| formula | case | method | remark | frequency of the soft mode polarized along c [cm^-1] | soft-mode fraction of the ionic dielectric tensor component ε_ion,cc |
|---|---|---|---|---|---|
| Ruddlesden-Popper Sr₂TiO₄ with Sr-site Ca substitution (x = 2/4 per formula unit) | lowest arrangement found, stress-free, space group Cm, the ideal Ruddlesden-Popper cell's axes a ≤ b | r²SCAN+rVV10 | this method missed its lab check; its symmetry isn't settled | 354 | 0.59 |